DFT results

formula	case	functional	remark	result
Mo(CO) adsorbed on N-precovered Mo(110) with 10.7 N atoms per nm²	slab area 1.12 × 10⁻¹⁴ cm² per cell	r²SCAN+rVV10//rev-vdW-DF2	the same calculation in rev-vdW-DF2 missed its lab check on clean surfaces; the surface itself rearranges; the layer has a lower arrangement that the search missed	reaction energy to form it from solid molybdenum and gaseous CH$_{4}$, H$_{2}$O and H$_{2}$ 1.50 eV; ΔΔE_ads vs. clean surface (positive = weaker binding) -0.41 eV
oxygen vacancy (V_O) close to the interface between amorphous Al$_{2}$O$_{3}$ and amorphous SiO$_{2}$	a-SiO$_{2}$ side, 4.7 Å from interface 1, site with 2 Si nearest neighbors, Fermi level at the valence band maximum of a-Al$_{2}$O$_{3}$, O$_{2}$ molecule reference	r²SCAN	one site in one model; not checked against measurements	formation energy (q = +2) 3.00 eV; formation energy (q = 0) 5.66 eV
tungsten vacancy defect in the amorphous phase of WN	mean of the per-site values	r²SCAN	not checked against measurements; a learned potential made the glass; sites were chosen for an easy hop of the host's atom	E$_{vac}$^f (reference: elemental bulk W) 1.22 eV
surface monovacancy on the (10-12) facet of hcp ruthenium	most stable termination, unreconstructed	RPBE	not checked against measurements	formation energy relative to the bulk 0.77 eV